Computed values

Cu2Sb (dicopper antimonide) (P4/nmm), substitutional Mg impurity at the Cu site (MgCu) (12-fold site), 1 of 16 replaced by DFT (PBEsol) → electronic DOS in a window of about ±0.4 eV centered on the Fermi energy 0.295 states/eV per atom
Hf2ZrN4 (Pm), neutral Zr-on-Hf antisite defect (ZrHf) (site 4 of 4), 28-atom supercell, elemental reference states by r2SCAN+D3(BJ) (remark: doubtful: it includes the strain energy of another functional's geometry) → defect formation enthalpy ΔHf 0.14 eV